{"formula": "HfNI on GaS", "xc": "r2SCAN+rVV10 with HSE06 band edges", "remark": "this method failed a lab check: barrier for holes", "hole barrier from the lower sheet into the upper [eV]": -1.619}
{"formula": "vertical In2Se3-tet/GaS heterostructure of monolayers", "xc": "r2SCAN+rVV10 with HSE06 band edges", "remark": "this method failed a lab check: barrier for holes", "hole barrier from the lower sheet into the upper [eV]": -1.333}
{"formula": "P-3m1 HfS2(0001) on P-31m SrSb2O6(11-20)", "xc": "r2SCAN+rVV10 with HSE06 band edges", "valence offset (film less substrate) [eV]": 2.00, "conduction offset (film less substrate) [eV]": -1.01}
{"formula": "1L WSSe (Se side down)/CoSi₂ (111) interface", "xc": "r2SCAN+rVV10", "unrelaxed work of separation [J/m²]": 0.372, "spacing [Å]": 3.247, "work function of the contact [eV]": 5.289, "change of vacuum level on adding the sheet [eV]": 0.390}
{"formula": "Fdd2 PtF4(100) on Fm-3m Li2O(111)", "xc": "r2SCAN+rVV10", "work of separation [J/m²]": 1.28, "shortest distance across [Å]": 1.90, "interface dipole [eV]": 5.63}
{"formula": "film of tetragonal GeO₂ (101) on RuAs₂ (010)", "xc": "r2SCAN+rVV10", "work of separation [J/m²]": 1.04, "shortest distance across [Å]": 1.84, "interface dipole [eV]": 0.04}
{"formula": "film of AlP (110) on AgGaS₂ (110), lattice match 2", "xc": "r2SCAN+rVV10", "work of separation [J/m²]": 0.96, "shortest distance across [Å]": 2.19, "interface dipole [eV]": -0.14}
{"formula": "film of NbAu₂ (112̄0) on BaO₂ (001)", "xc": "r2SCAN+rVV10", "remark": "this method failed a lab check: work of separation", "work of separation [J/m²]": 3.11}
{"formula": "Pbcn MgNb2O6(100) on C2/c Ta2O5(100)", "xc": "r2SCAN+rVV10 with HSE06 band edges", "valence offset (film less substrate) [eV]": 0.56, "conduction offset (film less substrate) [eV]": 1.05}
{"formula": "Ca₂AsI (101̄4)/CdZnTe₂ (001) [zincblende (100)] heterostructure", "xc": "r2SCAN+rVV10 with HSE06 band edges", "valence offset (film less substrate) [eV]": -0.34, "conduction offset (film less substrate) [eV]": 0.24}
{"formula": "CuAlTe₂ (001)/ZnSnSb₂ (100) heterostructure", "xc": "r2SCAN+rVV10 with HSE06 band edges", "remark": "not checked against measurements", "valence offset (film less substrate) [eV]": -0.43, "conduction offset (film less substrate) [eV]": 1.32}
{"formula": "C in place of Ge at the interface of GaAs on Ge(110)", "case": "1.46×10¹⁴ per cm²", "xc": "r²SCAN", "segregation energy (from the interior of Ge) [eV]": -0.21, "shift of the band offsets (GaAs less Ge) [eV]": 0.04}